Simulation summary

| compound | symmetry | case | method | surface energy σ [J m⁻²] |
|---|---|---|---|---|
| Ni5Sc4Ca(110) | P4/mmm | 4.5 Å film | DFT-PBEsol | 1.22 |